Computed values

Sn atom at the [1-210]-axis symmetric tilt grain boundary on the (10-12) plane of hcp Ru, Γ = 1/0.69 atoms/nm² | r²SCAN (remark: not checked against measurements) | surface segregation energy from a substitutional site in bulk Ru, solute left at its as-cleaved site (negative if bound): -1.45 eV